Computed values

Sc2VPt9 in P4/mmm, neutral C interstitial, 24-atom cell; TASK; density of states within about 0.4 eV of the Fermi energy 0.543 states/eV per atom; spin polarisation in the vicinity of the Fermi level 34.71 %; largest local spin magnetic moment μ_spin 1.521 μB
tetragonal CdPb₂S₂Se in I4/mmm; PET-OMat-S (machine-learned potential); C44 14.32 GPa; isotropic Poisson ratio (VRH) 0.303
hexagonal GaInO₃, Bi(In) center, 1 out of 6; HSE; calculated width of the largest electronic gap close to E_F 2.664 eV; calculated highest occupied to lowest unoccupied eigenvalue gap 2.664 eV; vs experiment: undoped GaInO3 (β-Ga2O3 type, C2/m): band gap 3.3 eV (approximate)
trigonal ordered Zr₀.₅Ti₀.₅N(10-10) surface in P-3m1, film thickness 3.6 Å; GGA-PBEsol; density of states within about 0.2 eV of the Fermi energy 0.752 states/eV per atom